| formula | space group | method | highest vibration at Γ, without the longitudinal shift [cm⁻¹] |
|---|---|---|---|
| Na2(N3)(OCN) | R3m | r²SCAN | 2320 |